DFT-PBEsol predicts that Co4MnFe3 (Im-3m, no. 229) (remark: doubtful) has a ΔH_mix relative to CoFe (Pm-3m) and CoMn (Pm-3m) of -8.144 meV atom⁻¹.